First-principles data

Crystal & Symmetry & System & Functional & Result \\
\hline
Ti3ScC4 & #65 & +3% biaxial strain in the (010) plane & GFN1-xTB (tight binding) & E(ε) − E(0) 22.08 meV/atom; mean in-plane stress σ∥ (positive = tensile) 10.93 GPa \\
MnTh2N3 & #12 & - & hybrid DFT (HSE06) & magnetic moment 0.00 μB/atom \\
Ti2SrCaO6 & #38 & -1% biaxial strain in the (001) plane & DFT (r2SCAN) & effective mass of electrons 0.67 m₀ \\
NbMnP2 & #164 & - & AM05 & magnetic moment 0.40 μB/atom \\